{"compound": "CoFe3Ge4La2(010) slab", "space_group": "C222", "system": "no spin", "method": "PBEsol", "E_vac − E_F [eV]": 2.1}
{"compound": "B3NO3", "space_group": "P63/mmc", "method": "HSE06", "calculated lowest direct bandgap [eV]": 6.78}
{"compound": "Y4TiF16", "space_group": "P21", "method": "r2SCAN+rVV10", "calculated VBM–CBM gap [eV]": 5.2}
{"compound": "NaScTe2(10-14) slab", "space_group": "R-3m", "method": "r2SCAN+rVV10", "specific surface energy [J/m²]": 0.4}